Calculated properties

Calculations on TaI3Br (space group Pm) with HSE06 with spin-orbit coupling yield a Rashba coefficient of the conduction edge in HSE06 of 0.04 eV Å, a valley splitting of the valence edge in HSE06 of 0.000 meV and an excess of the least direct gap over the band gap with spin-orbit coupling in HSE06 of 0.39 eV.
With HSE06 with spin-orbit coupling, we obtain for CsAu3S2 (space group C2) a Rashba coefficient of the conduction edge in HSE06 of 0.59 eV Å, a share of the conduction edge's spins on one axis in HSE06 of 99 %, an overall share of the conduction edge's spins on one axis in HSE06 of 95 %, a valley splitting of the valence edge in HSE06 of 0.000 meV and an excess of the least direct gap over the band gap with spin-orbit coupling in HSE06 of 0.00 eV.